a collision-limit estimate on CCSD(T)//PBE0-D3(BJ) with Lindemann falloff predicts that the gas-phase reaction (CH3)3CNH2 → CH3C(CH3)CH3 + NH2 (remark: not checked against measurements) has a lg(k_upper / s⁻¹) at 300 °C, 100 Pa of N₂ of -12.9. a collision-limit estimate on r2SCAN-D4//PBE0-D3(BJ) with Lindemann falloff gives the gas-phase reaction Al(dmap)I2 → AlI2 + dmap (dmap: 1-dimethylamino-2-propoxide) (remark: not checked against measurements) a lg(k_upper / s⁻¹) at 300 °C, 100 Pa of N₂ of -26.7. a collision-limit estimate on CCSD(T)//PBE0-D3(BJ) with Lindemann falloff predicts that the gas-phase reaction Ir(acac)(CO)2 → Ir(acac)(CO) + CO (acac: acetylacetonate) (remark: not checked against measurements) has a lg(k_upper / s⁻¹) at 300 °C, 100 Pa of N₂ of -7.4. transition-state theory on CCSD(T)//PBE0-D3(BJ) with Lindemann falloff predicts that the gas-phase reaction Ru(Me-amd)2(CO)2 → RuH(Me-amd)(CO)2 + CH3NC(CH3)NCH2 (Me-amd: N,N'-dimethylacetamidinate) (remark: the same calculation in ωB97M-V missed its lab check on main-group rates; the saddle lies below the separated products; a bond opens before this saddle, over an unknown barrier) has a lg(k_upper / s⁻¹) at 300 °C, 100 Pa of N₂ of 1.3. a collision-limit estimate on ωB97M-V//PBE0-D3(BJ) with Lindemann falloff predicts that the gas-phase reaction Al(CH3)BrCl → Al(CH3)Cl + Br (remark: not checked against measurements) has a lg(k_upper / s⁻¹) at 300 °C, 100 Pa of N₂ of -22.3. a collision-limit estimate on ωB97M-V//PBE0-D3(BJ) with Lindemann falloff predicts that the gas-phase reaction Al(iPr-amd)(C2H5)2 → Al(CH3CH(CH3)NC(CH3)NCHCH3)(C2H5)2 + CH3 (iPr-amd: N,N'-diisopropylacetamidinate) (remark: not checked against measurements) has a lg(k_upper / s⁻¹) at 300 °C, 100 Pa of N₂ of -9.9. a collision-limit estimate on PBE0-D3(BJ) with Lindemann falloff predicts that the gas-phase reaction Co(iPr-amd)2 → Co(iPr-amd) + iPr-amd (iPr-amd: N,N'-diisopropylacetamidinate) (remark: not checked against measurements) has a lg(k_upper / s⁻¹) at 300 °C, 100 Pa of N₂ of -16.7. a collision-limit estimate on ωB97M(2)//PBE0-D3(BJ) with Lindemann falloff gives the gas-phase reaction BH2N(CH3)2 → BH2NCH3 + CH3 (remark: not checked against measurements) a lg(k_upper / s⁻¹) at 300 °C, 100 Pa of N₂ of -14.7. a collision-limit estimate on PBE0-D3(BJ) with Lindemann falloff gives the gas-phase reaction cyclo[CH2CH2CH2CH2CH2CH2] → cyclo[CH2CH2CH2CH2CH2CH] + H (remark: not checked against measurements) a lg(k_upper / s⁻¹) at 300 °C, 100 Pa of N₂ of -17.9. a collision-limit estimate on PBE0-D3(BJ) with Lindemann falloff gives the gas-phase reaction CH3C(CH3)C(CH3)CH3 → CH3C(CH3)CCH3 + CH3 (remark: not checked against measurements) a lg(k_upper / s⁻¹) at 300 °C, 100 Pa of N₂ of -16.3. a collision-limit estimate on ωB97M(2)//PBE0-D3(BJ) with Lindemann falloff predicts that the gas-phase reaction CHCOH → CHCO + H (remark: not checked against measurements) has a lg(k_upper / s⁻¹) at 300 °C, 100 Pa of N₂ of -13.9. a collision-limit estimate on ωB97M-V//PBE0-D3(BJ) with Lindemann falloff gives the gas-phase reaction SiF2(CH3)2 → SiF2(CH2)(CH3) + H (remark: not checked against measurements) a lg(k_upper / s⁻¹) at 300 °C, 100 Pa of N₂ of -21.7. a collision-limit estimate on r2SCAN-D4//PBE0-D3(BJ) with Lindemann falloff predicts that the gas-phase reaction AlCl3 → AlCl2 + Cl (remark: not checked against measurements) has a lg(k_upper / s⁻¹) at 300 °C, 100 Pa of N₂ of -29.1. a collision-limit estimate on PBE0-D3(BJ) with Lindemann falloff predicts that the gas-phase reaction Al(CH3CH(CH2)CH3)2(EtCp) → Al(cyclo[C(CH2)CHCHCHCH])(CH3CH(CH2)CH3)2 + CH3 (remark: not checked against measurements) has a lg(k_upper / s⁻¹) at 300 °C, 100 Pa of N₂ of -8.9. a collision-limit estimate on ωB97M(2)//PBE0-D3(BJ) with Lindemann falloff gives the gas-phase reaction Mo(CH2CHCH2)4 → Mo(CH2CHCH2)3 + CH2CHCH2 (remark: not checked against measurements; far from the other functionals) a lg(k_upper / s⁻¹) at 300 °C, 100 Pa of N₂ of 0.2. a collision-limit estimate on ωB97M-V//PBE0-D3(BJ) with Lindemann falloff gives the gas-phase reaction CH3CH2CH2CH3 → CH3CH2CH2 + CH3 (remark: not checked against measurements) a lg(k_upper / s⁻¹) at 300 °C, 100 Pa of N₂ of -14.5. a collision-limit estimate on CCSD(T)//PBE0-D3(BJ) with Lindemann falloff predicts that the gas-phase reaction AlH2(dmap) → AlH2 + dmap (dmap: 1-dimethylamino-2-propoxide) (remark: not checked against measurements) has a lg(k_upper / s⁻¹) at 300 °C, 100 Pa of N₂ of -33.9. a collision-limit estimate on ωB97M(2)//PBE0-D3(BJ) with Lindemann falloff predicts that the gas-phase reaction NbCl3 → NbCl2 + Cl (remark: not checked against measurements) has a lg(k_upper / s⁻¹) at 300 °C, 100 Pa of N₂ of -23.8. a collision-limit estimate on ωB97M(2)//PBE0-D3(BJ) with Lindemann falloff predicts that the gas-phase reaction Ti(N(CH3)2)3Cp → Ti(N(CH3)2)2Cp + N(CH3)2 (remark: not checked against measurements) has a lg(k_upper / s⁻¹) at 300 °C, 100 Pa of N₂ of -6.2. a collision-limit estimate on CCSD(T)//PBE0-D3(BJ) with Lindemann falloff predicts that the gas-phase reaction NH2CH2CH2NH2 → 2 CH2NH2 (remark: not checked against measurements) has a lg(k_upper / s⁻¹) at 300 °C, 100 Pa of N₂ of -9.6. a collision-limit estimate on CCSD(T)//PBE0-D3(BJ) with Lindemann falloff predicts that the gas-phase reaction CH3CH(CH3)NCH2 → CH3CHCH3 + CH2N (remark: not checked against measurements) has a lg(k_upper / s⁻¹) at 300 °C, 100 Pa of N₂ of -8.1. a collision-limit estimate on ωB97M(2)//PBE0-D3(BJ) with Lindemann falloff predicts that the gas-phase reaction Al(C2H5)2Cp → Al(C2H5)2 + Cp (remark: not checked against measurements) has a lg(k_upper / s⁻¹) at 300 °C, 100 Pa of N₂ of -11.5. a collision-limit estimate on ωB97M(2)//PBE0-D3(BJ) with Lindemann falloff gives the gas-phase reaction Ni(iPr-dad)2 → Ni(CH3CH(CH3)NCHCHNCHCH3)(iPr-dad) + CH3 (iPr-dad: 1,4-diisopropyl-1,4-diazabutadiene) (remark: not checked against measurements; a ground state's spin is unsure) a lg(k_upper / s⁻¹) at 300 °C, 100 Pa of N₂ of -1.5. a collision-limit estimate on ωB97M-V//PBE0-D3(BJ) with Lindemann falloff gives the gas-phase reaction RhH(PF3)4 → RhH(PF3)3 + PF3 (remark: not checked against measurements) a lg(k_upper / s⁻¹) at 300 °C, 100 Pa of N₂ of 6.6. a collision-limit estimate on ωB97M-V//PBE0-D3(BJ) with Lindemann falloff predicts that the gas-phase reaction TaH3Cp2 → TaH2Cp2 + H (remark: not checked against measurements) has a lg(k_upper / s⁻¹) at 300 °C, 100 Pa of N₂ of -6.9. a collision-limit estimate on ωB97M(2)//PBE0-D3(BJ) with Lindemann falloff predicts that the gas-phase reaction Al(CH3CH(CH2)CH3)2(CH2CHCH2) → Al(CH3CH(CH2)CH3)(CH2CHCH2) + CH3CH(CH2)CH3 (remark: not checked against measurements) has a lg(k_upper / s⁻¹) at 300 °C, 100 Pa of N₂ of -8.5. a collision-limit estimate on ωB97M-V//PBE0-D3(BJ) with Lindemann falloff gives the gas-phase reaction CuCl → Cu + Cl (remark: not checked against measurements) a lg(k_upper / s⁻¹) at 300 °C, 100 Pa of N₂ of -27.0. a collision-limit estimate on PBE0-D3(BJ) with Lindemann falloff predicts that the gas-phase reaction ZrI3 → ZrI2 + I (remark: not checked against measurements; a ground state's spin is unsure) has a lg(k_upper / s⁻¹) at 300 °C, 100 Pa of N₂ of -18.7. a collision-limit estimate on r2SCAN-D4//PBE0-D3(BJ) with Lindemann falloff predicts that the gas-phase reaction CH3C(CH2)NCCH2 → CH3CCH2 + CH2CN (remark: not checked against measurements) has a lg(k_upper / s⁻¹) at 300 °C, 100 Pa of N₂ of -3.9. a collision-limit estimate on ωB97M-V//PBE0-D3(BJ) with Lindemann falloff gives the gas-phase reaction CH2CHCHCH2 → CH2CHCHCH + H (remark: not checked against measurements) a lg(k_upper / s⁻¹) at 300 °C, 100 Pa of N₂ of -25.4. a collision-limit estimate on CCSD(T)//PBE0-D3(BJ) with Lindemann falloff predicts that the gas-phase reaction Ru(MeCp)2 → Ru(MeCp) + MeCp (remark: not checked against measurements) has a lg(k_upper / s⁻¹) at 300 °C, 100 Pa of N₂ of -33.2. a collision-limit estimate on ωB97M-V//PBE0-D3(BJ) with Lindemann falloff gives the gas-phase reaction SiH3F → SiH2F + H (remark: not checked against measurements) a lg(k_upper / s⁻¹) at 300 °C, 100 Pa of N₂ of -21.9.